Compound & Space group & Method & ΔH$_f$ [eV/atom] \\
\hline
Sb8Te & R3 & r²SCAN+D4 & 0.00 \\
Li3PoF & Pm-3m & r²SCAN+rVV10 & -1.79 \\
Bi2GeS4 & R-3m & r²SCAN+rVV10 & -0.34 \\
monoclinic TiAgF$_7$ & P2/c & r²SCAN+rVV10 & -2.50 \\
monoclinic Be$_2$Y$_2$CaSi$_2$O$_{10}$ & P2$_1$/c & DFT (r2SCAN) & -3.37 \\
trigonal CdRu$_3$ & P-3m1 & DFT (r2SCAN) & 0.12 \\
triclinic Mg$_3$Ca$_3$Te$_2$O$_{12}$ & P1 & r²SCAN+rVV10 & -2.53 \\
triclinic Be$_3$Hg$_{16}$GdPSe$_{19}$ & P1 & HSEsol & -0.45 \\
Hf5Sn2N4 & P-6m2 & DFT (r2SCAN) & -1.40 \\
monoclinic InBe$_2$AsTe$_2$ & Cc & r²SCAN+rVV10 & -0.41 \\
orthorhombic YLaCaO$_4$ & Pnma & DFT (r2SCAN) & -3.54 \\
half-Heusler NiMnSb & F-43m & DFT (r2SCAN) & -0.38 \\